1. zinc-blende cadmium sulfide [No. 216], potassium interstitial defect: DD-RSH-CAM minimum K–Cd interatomic distance in charge state +1 2.86 Å